The reaction RuO4 → RuO4* (in which the surface's Si-N bond parts) at a full inhibitor layer of CF3COOH (bound by CF3COOH + NH2* → C2O2F3* + NH3; 3.4 per nm²) on amorphous Si3N4 film surface with NH2 and NH site densities of 4.3 and 4.3 nm⁻², respectively (surface cell area 1.16 nm²) was studied in r2SCAN+rVV10 (remark: not checked against measurements; from a constrained structure, not a true saddle; its edge-sharing tetrahedra may be unusually reactive; one patch of a glass that a learned potential made; the slab has a lower form), where its transition-state energy relative to the separated reactants equals 2.89 eV, its E_TS − E_IS, with the adsorbed state as initial state (IS) equals 3.50 eV and its ΔE_TS = E_TS(with inhibitor) − E_TS(without inhibitor), best site on each surface equals 2.49 eV.